Simulation summary

Nb2HfN3 (P-6m2) / HISS / density of electronic states g(E) within roughly 0.4 eV on either side of the Fermi level: 0.220 states/eV per atom